{"compound": "rhombohedral ordered Sc0.75In0.25N", "space_group": "R-3m", "system": "+3.6% strain along the [1-100] axis, no transverse cell relaxation", "method": "PBE", "directional harmonic mean hole mass ⟨1/mh*⟩⁻¹ [mₑ]": 0.411, "E_strained − E_unstrained [meV/atom]": 16.81, "tension-positive uniaxial stress [GPa]": 12.48}
{"compound": "LiZnAlF6", "space_group": "P-31c", "method": "PBE", "remark": "doubtful", "directional harmonic mean hole mass ⟨1/mh*⟩⁻¹ [mₑ]": 2.507}
{"compound": "orthorhombic LiH2OCl", "space_group": "Cmcm", "system": "under biaxial strain of +0.75% in the (100) plane", "method": "PBE", "remark": "doubtful", "directional harmonic mean hole mass ⟨1/mh*⟩⁻¹ [mₑ]": 1.728}
{"compound": "tetragonal Na3V6N11", "space_group": "P4bm", "system": "-3% [100] uniaxial strain", "method": "r2SCAN+D3(BJ)", "directional harmonic mean hole mass ⟨1/mh*⟩⁻¹ [mₑ]": 1.670, "E_strained − E_unstrained [meV/atom]": 2.641, "tension-positive uniaxial stress [GPa]": -2.034}